When monoclinic NiPt2CoFe4 (Cm) (biaxial ε∥ = -2.25%, (001) plane) is calculated with GGA-PBEsol, the electronic DOS in a window of about ±0.2 eV centered on the Fermi energy is 0.846 states/eV per atom, the electron spin polarization in an energy window around EF is -31.44 %, the largest on-site spin moment is 2.721 μB, the strain-induced change in total energy is 11.14 meV/atom and the avg. in-plane stress (+ = tension) is -6.937 GPa.